Formula  Space group  System  Method  Specific surface energy [J/m²]
(10-10)-oriented trigonal Sc4Co7Ge surface  P-3m1, #164  -  r²SCAN  1.92
(10-12)-oriented hexagonal HfW4C5 surface  P6_3/mmc, #194  -  r²SCAN  3.33
(210)-oriented gamma-CuBr surface  -  -  r²SCAN+rVV10  0.27
YZr2TaSnC3  P63mc  (10-10) surface  r²SCAN  1.73